compound; system; theory; mean length of the stretching bonds [Å]
alpha-cristobalite SiO₂ (101) surface carrying 4.9 × 10¹⁴ single silanols/cm²; "band of the Si-O stretch of OH bonded to Si (mixed with the bend of OH bonded to Si; motion of the slab's own bonds; 8 modes per cell) at the reacting site before the step O-H* + SiPh(OMe)3 → O-SiPh(OMe)2* + MeOH, lateral cell size 1.6 nm²"; PBEsol; 1.641